At the DFT (PBEsol) level, As3 B5 Ga1 P3 [P3m1, no. 156] shows a density of states within about 0.4 eV of the Fermi level of 0.163 states/eV per atom.